Crystal & Symmetry & Case & Theory & Result \\
\hline
C3 Nb1 Ti5 & No. 157 & - & r²SCAN+SOC & density of states within about 0.4 eV of the Fermi level 0.746 states/eV per atom; energy of mixing from Nb2C and Ti2C in the P-3m1 structure 0.908 meV/atom \\
D022 tantalum trialuminide & No. 139 & - & DFT-PBEsol & density of states within about 0.4 eV of the Fermi level 0.189 states/eV per atom \\
BaSrAg2Ga6 & Amm2 & - & HISS & density of states within about 0.4 eV of the Fermi level 0.303 states/eV per atom; energy of mixing from BaAgGa3 and SrAgGa3 in the I4mm structure -0.977 meV/atom \\
Al4 As1 N2 P1 & No. 121 & - & DFT-HSE06 & density of states within about 0.4 eV of the Fermi level 0.110 states/eV per atom \\
B4 V1 Zr1 & No. 191 & 1 + 1 superlattice & rev-vdW-DF2 & density of states within about 0.4 eV of the Fermi level 0.333 states/eV per atom \\
ScPtPdIn & Imm2 & - & DFT-HSE06 & density of states within about 0.4 eV of the Fermi level 0.383 states/eV per atom \\
niobium mononitride & No. 225 & - & DFT-HSE06 & density of states within about 0.4 eV of the Fermi level 0.353 states/eV per atom; highest zone-centre vibration of the computed cell 498.0 cm⁻¹ \\
Co1 Ru5 W2 & No. 139 & - & OFR2 & density of states within about 0.4 eV of the Fermi level 0.872 states/eV per atom \\
Ge2 Ni1 Pd2 Ru1 & No. 115 & - & r²SCAN+rVV10 & density of states within about 0.4 eV of the Fermi level 0.768 states/eV per atom \\
N1 P1 Y10 & No. 10 & +3% biaxial strain in the (001) plane & r²SCAN+SOC & density of states within about 0.4 eV of the Fermi level 1.282 states/eV per atom; energy relative to the unstrained cell 19.01 meV/atom; mean in-plane stress, positive in tension 3.154 GPa \\
Ag4 Pd3 Pt1 & No. 21 & - & DFT-PBEsol & density of states within about 0.4 eV of the Fermi level 0.704 states/eV per atom; shear modulus (Hill average) 54.03 GPa; Young's modulus (Hill average) 146.2 GPa; highest zone-centre vibration of the computed cell 208.7 cm⁻¹; energy of mixing from PdAg and PtAg in the I41/amd structure -3.877 meV/atom; Poisson's ratio (Hill average) 0.353 \\
ordered Hf0.25Ti0.75S0.75Se1.25 & No. 156 & - & r²SCAN+D3(BJ) & density of states within about 0.4 eV of the Fermi level 0.238 states/eV per atom; shear modulus (Hill average) 26.78 GPa; Young's modulus (Hill average) 65.14 GPa; elastic constant C11 132.1 GPa; elastic constant C12 27.94 GPa; elastic constant C13 10.06 GPa \\